When TaCrN2 (P3m1) is calculated with SCAN, the net magnetization is 0.38 Bohr magnetons per atom. When MnFeCo2P2 (Pmn21) is calculated with PBEsol, the net magnetization is 0.82 Bohr magnetons per atom. When the RuMnO4 (010) surface (Cmmm, No. 65) (film 6.4 angstroms in thickness) is calculated with PBE (remark: doubtful), the net magnetization is 0.20 Bohr magnetons per atom. We ran LDA (VWN) on a sheet of NiBr2 (R-3m) (2 layers) and found that its net magnetization is 0.67 Bohr magnetons per atom. We ran PBE on HfTiVN3 (Imm2, No. 44) and found that its net magnetization is 0.17 Bohr magnetons per atom. When a (001) film of YN (about 7 Å thick, with Gd for the outermost Y) is calculated with PBEsol+U, the net magnetization is 2.33 Bohr magnetons per atom. We ran rSCAN on L12 Fe3Ni and found that its net magnetization is 2.18 Bohr magnetons per atom. When CoNiCu (Imm2, No. 44) is calculated with r²SCAN, the net magnetization is 0.88 Bohr magnetons per atom. When the (111) surface plane of cobalt (Co) (Fm-3m, No. 225) (film 10.0 angstroms in thickness) is calculated with PBEsol, the net magnetization is 1.67 Bohr magnetons per atom. When Co5AgPd (P21/m, No. 11) is calculated with r²SCAN+rVV10, the net magnetization is 1.38 Bohr magnetons per atom. We ran PBEsol on L10 CoNi and found that its net magnetization is 1.20 Bohr magnetons per atom. When Co0.5Ni0.5 (alloy, fcc, Fm-3m) is measured, the saturation moment per atom is 1.173 μB (298 K). We ran PBE on Fe3CoNi2Sn6 (Cmmm) and found that its net magnetization is 0.52 Bohr magnetons per atom. We ran PBEsol on the (110) surface of Fe4Co (I4/m) (8.9 Å film) and found that its net magnetization is 2.50 Bohr magnetons per atom. When Ta4Cr3WN8 (P-6m2, No. 187) is calculated with PBEsol, the net magnetization is 0.18 Bohr magnetons per atom. We ran PBE on the CoAg (11-20) surface (P-6m2, No. 187) (film 4.1 angstroms in thickness) and found that its net magnetization is 0.92 Bohr magnetons per atom. When the (110) surface of CoCuAl2 (P4/mmm) (8.2 Å film) is calculated with vdW-DF-cx, the net magnetization is 0.08 Bohr magnetons per atom. When a sheet of VPBr (P63mc) (1 layer) is calculated with r²SCAN+rVV10, the net magnetization is 0.22 Bohr magnetons per atom. When fcc nickel is calculated with r²SCAN, the net magnetization is 0.73 Bohr magnetons per atom. In experiments on Ni (Fm-3m), the saturation moment per atom is 0.616 μB (fcc, ground state, T = 0). We ran r²SCAN on the FeCoPtNi (110) surface (P4mm, No. 99) (film 5.5 angstroms in thickness) and found that its net magnetization is 1.55 Bohr magnetons per atom. We ran PBEsol on TiSiCSn (P3m1, No. 156) and found that its net magnetization is 0.29 Bohr magnetons per atom. When PbRuO3 (I4/mcm, No. 140) is calculated with HSEsol, the net magnetization is 0.40 Bohr magnetons per atom. When NaCrS2 (P-3m1) is calculated with HSE03, the net magnetization is 0.75 Bohr magnetons per atom. We ran PBEsol on the Ni2MnGa (100) surface (I4/mmm, No. 139) (film 5.6 angstroms in thickness) and found that its net magnetization is 1.07 Bohr magnetons per atom. We ran PBEsol on the Co2AgCu (010) surface (Cm, No. 8) (film 7.7 angstroms in thickness) and found that its net magnetization is 0.84 Bohr magnetons per atom. We ran PBE+D3(BJ) on vanadium tetrafluoride (VF4) (P21/c, No. 14) and found that its net magnetization is 0.20 Bohr magnetons per atom. We ran PBE on the hexagonal iron(II) telluride (10-10) surface (P63/mmc, No. 194) (film 7.1 angstroms in thickness) and found that its net magnetization is 1.08 Bohr magnetons per atom. When MnCoBi2Sb2 (Pm, No. 6) is calculated with PBEsol, the net magnetization is 0.40 Bohr magnetons per atom. When La2CoRuO6 (P21/c) is calculated with PBE, the net magnetization is 0.50 Bohr magnetons per atom. We ran LDA on Fe3NiB2 (Fmm2) and found that its net magnetization is 1.05 Bohr magnetons per atom. We ran PBEsol on Fe2Co3Ga (P4/mmm, No. 123) and found that its net magnetization is 1.60 Bohr magnetons per atom. When the CoPd2Ni3 (010) surface (Amm2, No. 38) (film 5.6 angstroms in thickness) is calculated with WC, the net magnetization is 0.80 Bohr magnetons per atom. We ran PBEsol on the FePtNi (11-20) surface (P3m1, No. 156) (film 4.0 angstroms in thickness) and found that its net magnetization is 1.36 Bohr magnetons per atom.